Task: estimate the result of a mean-field microkinetic model on rev-vdW-DF2 (worse than guessing on published processes) for thermal ALD of Rh on Rh(211) from Rh(MeCp)(chd), then O3, then H2 (doses: 10 Pa for 2 s then 100 Pa for 10 s then 100 Pa for 10 s, with 5 s purges, chd: 1,3-cyclohexadiene) (remark: this model missed its lab check; every site acts as a step edge in the model; the precursor already loosens a ligand as it lands; the model has no sink for the precursor's carbon, so any that stays limits growth; by-products leave only because the model's crowding weakens their binding; unlimited, CVD-like growth from an endless supply of gas, with solid C favoured).
Answer: net GPC (Rh, 200 °C) 63 atoms/nm² and net GPC (Rh, 400 °C) 38 atoms/nm²

Q: What does TASK give for an H-decorated O vacancy near the Al2O3 interface on the As-terminated In0.5Ga0.5As(001) surface (a-Al2O3 region, 2.8 Å from interface 1 (top face of As-terminated In0.5Ga0.5As(001) facing Al2O3)) (remark: one site in one model; one charge is only metastable; the same calculation in HSE06 missed its lab check)?
A: The ε(+1/0) − E_VBM, In0.5Ga0.5As is 1.27 eV.

Task: estimate the HSE06 result for V_O + H near the interface of a-HfO2 on a-Al2O3 (distance from interface 1 into the amorphous Al2O3: 0.1 Å) (remark: one site in one model; a metastable level; the glass itself may hold the carrier; the passivant doesn't stay bonded at the defect; its depth differs with its charge; this method missed its lab check).
Answer: Fermi level above the amorphous HfO2 VBM at which charge states +3 and +2 have equal formation energy 4.88 eV

Task: estimate the harmonic transition-state theory on r²SCAN+rVV10//rev-vdW-DF2 result for the reaction MoCp(CO)* → Mo(CO)* + (Cp)* on Mo(111) (remark: the same calculation in rev-vdW-DF2 missed its lab check on barriers; an adsorbate's ring lies on the surface, and has nearly left its metal).
Answer: log10 kf(200 °C) in s⁻¹ 5.6, log10 kf(300 °C) in s⁻¹ 6.9 and log10 kf(400 °C) in s⁻¹ 7.7

Task: estimate the PBE0-D3(BJ) on r²SCAN+rVV10 geometries result for the reaction Si-C + HCl → Si-Cl + H-C of one molecule with one Si-C bond in hydrogenated amorphous silicon carbide (a-SiC:H, 42 at.% H, Si40C44H60 cell) (single typical site, bond length 1.92 Å, first shell of target Si: 4 C, of leaving C: 2 H and 2 Si, angles to the bond at C: 103°, 109°, 120°) (remark: the glass is a bond-switching model).
Answer: calculated band gap at Γ of the host cell before the molecule is added 4.47 eV, calculated Eg(Γ) of the cell in the reactant complex 4.48 eV, calculated Eg(Γ) at the transition state 4.42 eV and calculated Eg (supercell, Γ, product state) 4.17 eV

Q: What does HSE06 give for the (Ca_Al–Ge_Al) defect complex in w-AlN (charge -1, spin 1/2, about C1 symmetry, nucleus: Al with 4 N at 1.83 to 1.90 Å, 3.27 Å from the atom with the most spin) (remark: this charge is never the stable one; the isotropic part lacks core polarization)?
A: The a_iso(²⁷Al) is 26.4 MHz and the b(²⁷Al) = (A∥ − A_iso)/2 is 2.35 MHz.

Task: estimate the r²SCAN with HSE06 band edges + a hydrogenic model with r²SCAN's band mass result for Al_i in MgZn3Se4 [No. 215] (chemically ordered alloy, growth conditions giving the lowest formation energy, Δμ(Al) = -0.07 eV with respect to elemental Al) (remark: a lower state may be missing; not checked against measurements).
Answer: E_form at the VBM (q = 0) 3.49 eV

Q: What does r2SCAN give for interstitial Nb in amorphous Ti47N33O20 (inserted into the largest voids, then relaxed, average over sites) (remark: a learned potential made the glass)?
A: The QTAIM charge of Nb at the equilibrium position is 1.60 e, the QTAIM atomic volume of Nb at the equilibrium position is 13.2 Å³, the m_Nb at the local minimum is 0 μB and the dNN of Nb at its relaxed site is 2.02 Å.

Q: What does optB86b-vdW on r²SCAN geometries give for dissolved Sb in TaN [P-6m2] (rich limits set by the pure elements or spontaneous vacancies, ignoring other compounds) (remark: not checked against measurements)?
A: The Q_int (equilibrium, Ta-rich, from the most stable site) is 13.28 eV and the Q_int (equilibrium, N-rich, from the most stable site) is 15.95 eV.

Task: estimate the PBEsol ΔSCF on r²SCAN+rVV10 geometries result for a C atom (bonded to 3 C and Hf; one of 2 alike) of intact adsorbed Hf(MeCp)2Me(OMe) on OH-terminated m-ZrO2(-111) (4.5 bridging OH nm⁻²) (adsorbate coverage of 0.75 per nm²) (remark: not checked against measurements).
Answer: core-level C 1s binding-energy shift (relative to C bonded to 3 C and Hf in gaseous Hf(MeCp)2Me(OMe)) -0.66 eV

Q: What does HSE06-D3(BJ)//r²SCAN+rVV10 give for the etch step *La + *OH + HF(g) → *La-F + H2O(g) (HF turning OH into H2O) on hydroxylated hexagonal La2O3(0001), with 10.0 OH per nm² (in-plane cell area of 1.20 nm²) (remark: the surface has many forms, and lower ones may exist; the surface is metastable, as it has a lower form)?
A: The calculated Eg of the thin slab before reaction, surface states included is 4.35 eV, the energy of the highest occupied state of the initial slab, referenced to vacuum is -5.24 eV, the E_LUMO − E_vac of the slab before reaction is -0.89 eV, the calculated gap between the highest occupied and lowest unoccupied levels of the thin slab, surface states included, after the step and loss of any gaseous product is 4.41 eV, the highest occupied orbital energy ε_HOMO of the slab relative to E_vac (post-step, any volatile product removed) is -5.25 eV and the position of the slab's lowest empty electronic level after the step and loss of any gaseous product (vacuum level set to zero) is -0.84 eV.

Q: What does RPBE give for Zn at the Mo(110)/β-Si3N4(0001) coincidence interface (solute coverage 1 atom per 1.05 nm², 15:2 coincidence cell, 19.5° rotation, Si3N4 strained 3.6% and 1.5%) (remark: the same calculation in r2SCAN missed its lab check; an idealized interface, with no sites tried inside the Si3N4; the fracture surfaces are metastable; the parted face has a broken bond, near which the guest sits; includes a transfer of charge that parted faces wouldn't have)?
A: The change in ideal work of separation per segregant atom, Rice-Wang thermodynamic model, segregant on the Si3N4 fracture surface (negative if embrittling) is -1.62 eV.

Q: What does RPBE//rev-vdW-DF2 give for the reaction Ru(CH2CHCHCH2)(PhEt)* + O* → Ru(PhEt)* + CH2CHCHCH2O* on Ru(10-11) (PhEt: ethylbenzene) (remark: an adsorbate's ring lies on the surface, and has nearly left its metal; the barrier may be far too high, as the path may not begin at the reactant's lowest pose; an earlier saddle may be higher)?
A: The activation energy relative to the separately adsorbed reactants is 2.17 eV.

Q: What does r2SCAN give for an In atom (with a share of the trapped electrons; neighbours O at 2.05, 2.23, 2.25 and 2.27 Å; nearest metal Ga at 2.84 Å; 1.78 Å from the defect) at an O vacancy with one H 2.0 Å away (charge -1; as H on metal; the missing O was bonded to 3 In and 1 Ga; the metals nearest to the vacant site are Ga at 1.8 Å, In at 1.8 Å, In at 2.2 Å, In at 2.4 Å and Ga at 3.8 Å) in amorphous InGaZnO_x (In/Ga/Zn molar ratio 3/2/1) (remark: a learned potential made the glass; it may ionize in a larger cell; metals trap two of the electrons, and in HSE06 such forms are almost never as stable as charge +1)?
A: The change in atomic-sphere s occupancy Δns (same atom, with the defect minus without) is 0.13.

Task: estimate the r2SCAN result for C diffusion along the Σ11 (332)[1-10] symmetric tilt grain boundary in fcc Cu (remark: this method missed its lab check).
Answer: energy penalty for substitutional occupancy by C relative to its most stable state there 0.94 eV and relative energy of interstitial C, referenced to the most stable C state there 0.00 eV

Q: What does rev-vdW-DF2 give for subsurface interstitial N under the Si-terminated C49-TiSi2(021) surface (axes a < c < b, 1.2 N atoms/nm², most stable site up to 2.37 Å deep) (remark: this method missed its lab check on pure metals; the real surface would probably be partly covered by its own adatoms)?
A: The absorption energy of N relative to NH3(g) − 3/2 H2(g) (negative = exothermic) is 1.11 eV and the E − E(N on surface) is 1.59 eV.

Q: What does HSE06 on r²SCAN geometries give for a Zn atom (bonded to 4 O; 2.46 Å from the defect) at interstitial H (charge -1; as a hydroxyl; nearest metals Zn at 2.2 Å, Zn at 2.4 Å, Zn at 2.5 Å, Zn at 2.6 Å and Zn at 2.7 Å) in amorphous gallium-zinc oxide (1:2 Ga:Zn) (remark: such values missed their lab check; a learned potential made the glass; metals trap two of the electrons, and in HSE06 such forms are almost never as stable as charge +1; includes a lasting rearrangement of the glass)?
A: The ⁶⁷Zn quadrupole coupling C_Q (eQV_zz/h) is 27.6 MHz.

Task: estimate the harmonic transition-state theory on r²SCAN+rVV10//rev-vdW-DF2 result for SiH3CH3* → SiH2CH3* + H* on F-precovered, Si-terminated tetragonal WSi2(112) (16.9 F/nm²) (A = 1.24 nm²) (remark: the same calculation in rev-vdW-DF2 missed its lab check on clean surfaces' barriers; the surface itself rearranges; the layer rearranges into a lower form than its reference; the layer has a lower arrangement that the search missed; counts from the reactant's rearranged layer; the top may be too high, as its layer is in a higher form than the reactant's; may include a further rebuilding of the surface).
Answer: log10 kf(200 °C) in s⁻¹ -6.8, log10 kf(300 °C) in s⁻¹ -3.7 and log10 kf(400 °C) in s⁻¹ -1.4

Q: What does r²SCAN-D4//ωB97X-D3(BJ) give for the gas-phase dissociative ionization e⁻ + CoCp(CO)(OH2) → CoCp(OH2) + CO⁺ + 2 e⁻ (remark: not checked against measurements; a ground state's spin is unsure)?
A: The Eth (thermochemical, 0 K) is 15.77 eV.

Q: What does rev-vdW-DF2 give for an ordered monolayer of the silanetriol C10H7F17O3Si (O-H* + R-Si(OH)3 → O-Si(OH)2R* + H2O, R = 1H,1H,2H,2H-perfluorodecyl) on hydroxylated monoclinic HfO2(-111) with terminal and bridging OH densities of 2.3 and 2.3 nm⁻² respectively (coverage 2.29 molecules nm⁻², 1 per surface cell) (remark: this kind of calculation missed its lab check; the silanes aren't cross-linked; protons moved, so the layer isn't quite the equation's product; includes a rearrangement of the surface)?
A: The d_SAM (top uncoated-surface atom to top adsorbate atom, excl. H) is 9.5 Å.

Q: What does r2SCAN give for the (Al_Ga–Li_Ga) defect complex in hexagonal GaN (μ_tot(q = 0) = 2 μB, μ_tot(q = -1) = 1 μB) (remark: such values missed their lab check)?
A: The effective mode energy in charge state 0, one-dimensional 0/-1 configuration coordinate is 25 meV, the Franck–Condon shift dFC in charge state -1, from the geometry of charge state 0 is 0.27 eV, the Huang–Rhys factor in charge state -1, starting from the geometry of charge state 0 is 4.6, the effective mode energy in charge state -1, one-dimensional 0/-1 configuration coordinate is 40 meV and the free-to-bound emission linewidth at 0 K (electron capture in charge state 0) is 0.30 eV.

Q: What does r2SCAN give for S on N's site next to a vacancy of B in BN [F-43m] (charge -2)?
A: The N Bader charge (mean of 3 atoms, 2.0 Å from defect centre) is -2.19 e, the B Bader charge (mean of 3 atoms, 2.2 Å from defect centre) is 2.08 e, the B Bader charge (mean of 6 atoms, 2.6 Å from defect centre) is 2.20 e and the B Bader charge (mean of 3 atoms, 3.1 Å from defect centre) is 2.20 e.

Task: estimate the r²SCAN with HSE06 band edges result for Ru_i in zircon-type ZrSiO4 (remark: a lower state may be missing).
Answer: lowest value of q among the stable charge states -2 e

Task: estimate the HSE06-D3(BJ)//r²SCAN+rVV10 result for the etch step (*Si)3CH + HF(g) → (*Si)3CF + H2(g) (HF replacing H) on 4H-SiC(000-1), with one H on each top C atom (0.98 nm² cell) (remark: r2SCAN+rVV10 missed its lab check on barriers; on the hexagonally stacked one of this polytype's two terraces).
Answer: E_act (adsorbed reactants → TS) 4.29 eV, TS energy relative to isolated reactants 4.10 eV and backward barrier from the surface-bound products 2.62 eV